Computed values

Q: What does HSE06 hybrid DFT give for ScTiCu4SiAl (No. 123)?
A: The density of states within about 0.2 eV of the Fermi level is 0.278 states/eV per atom.

Task: estimate the r2SCAN meta-GGA result for Pd2In3 (P-3m1) (-2% uniaxial strain along [11-20]).
Answer: density of states within about 0.2 eV of the Fermi level 0.273 states/eV per atom and uniaxial stress, positive in tension -1.995 GPa

Q: What does TM give for Ti2NbMoN2 (Imm2)?
A: The density of states within about 0.2 eV of the Fermi level is 0.880 states/eV per atom.

Task: estimate the optB88-vdW result for NbSi3C4 (Cm).
Answer: density of states within about 0.2 eV of the Fermi level 0.359 states/eV per atom